DFT results

compound & symmetry & case & functional & result \\
\hline
monoclinic Pt₂SrAs₂ & No. 14 & - & DFT-r2SCAN & unit-cell parameter a 9.874 Å; cell length b 4.533 Å; c lattice constant 8.961 Å; D_calc 10.39 g/cm3; mean nearest-neighbour distance 2.634 Å; conventional unit cell angle β 90.50 ° \\
AgCsCl₂ & - & (001) thin film, film thickness ~11 Å & DFT-PBEsol & unit-cell parameter a 4.363 Å; cell length b 18.88 Å; mean nearest-neighbour distance 2.739 Å; thickness d from the bottommost to the topmost atom 8.660 Å \\
monoclinic AuCsC₂ & No. 12 & - & DFT-r2SCAN & unit-cell parameter a 6.771 Å; cell length b 6.772 Å; c lattice constant 5.193 Å; D_calc 4.936 g/cm3; mean nearest-neighbour distance 1.975 Å; avg. distance from Cs to its 8 NNs 3.442 Å \\
Cu9ZnGa2 & P4/mmm & - & DFT-r2SCAN & unit-cell parameter a 3.633 Å; c lattice constant 10.97 Å \\
tetragonal AuNi₂Pd₉ & No. 123 & - & DFT-r2SCAN & unit-cell parameter a 3.885 Å; c lattice constant 11.56 Å \\
rhombohedral Hf₃N & No. 167 & titanium on the hafnium site (Ti_{Hf}), 1 out of 24 & DFT-r2SCAN & unit-cell parameter a 5.551 Å; c lattice constant 15.50 Å; average distance from the impurity site to the 2 nearest atoms 2.143 Å; volume change per atom -0.790 % \\
BaIrO3 & C2/c & Br substituting for O (site 5 of 5), 1 in 18 & DFT-r2SCAN & unit-cell parameter a 5.753 Å; cell length b 10.11 Å; c lattice constant 14.64 Å; average distance from the impurity site to the 2 nearest atoms 2.507 Å; volume change per atom 3.783 % \\
orthorhombic Mo₁₁W & No. 71 & - & DFT-r2SCAN & unit-cell parameter a 4.460 Å; cell length b 6.305 Å; c lattice constant 13.37 Å \\